## NaCdAs (Pnma)
r2SCAN results
energy given off on taking up O2: 5.66 eV per molecule
mass that the first step takes up as O2: 5.7 %

## Bi2Hf5S13 (R-3m), species: O2
r²SCAN+rVV10 results
energy given off on taking up O2: 6.60 eV per molecule
mass that the first step takes up as O2: 2.3 %

## IrTe2 (iridium ditelluride) (P-3m1)
r²SCAN+D4 results
remark: the crystal is unstable
energy given off on taking up O2: 2.86 eV per molecule

## KLaTe4 (P4/nbm)
r²SCAN+rVV10 results
remark: the crystal is unstable
energy given off on taking up O2: 7.01 eV per molecule

## hexagonal GST-147
r²SCAN+rVV10 results
remark: the crystal is unstable
energy given off on taking up O2: 5.76 eV per molecule

## CsK2Au3Sb2 (R-3m), species: O2, start: crystal
r2SCAN results
energy given off on taking up O2: 5.18 eV per molecule
mass that the first step takes up as O2: 2.9 %

## LiCuGa2Se4 (I-4)
r2SCAN results
energy given off on taking up O2: 4.63 eV per molecule
mass that the first step takes up as O2: 8.4 %

## TmNi2Sn (P63/mmc), species: O2
r2SCAN results
energy given off on taking up O2: 11.16 eV per molecule
mass that the first step takes up as O2: 5.1 %